LiNi(SO4)F (P-1) was studied in r2SCAN+U, where its square root of the a-axis mean-square displacement of Li at 298 K equals 0.110 Å, its rms displacement u_rms of Li along [010] at T = 298 K equals 0.121 Å, its rms displacement of Li along c at 298 K equals 0.171 Å, its square root of the a-axis mean-square displacement of Ni at 298 K equals 0.082 Å, its rms displacement u_rms of Ni along [010] at T = 298 K equals 0.081 Å and its rms displacement of Ni along c at 298 K equals 0.085 Å.
MnFe2Sn3 (Cmmm) was studied in r2SCAN, where its square root of the a-axis mean-square displacement of Sn at 298 K equals 0.083 Å, its rms displacement u_rms of Sn along [010] at T = 298 K equals 0.084 Å and its rms displacement of Sn along c at 298 K equals 0.089 Å.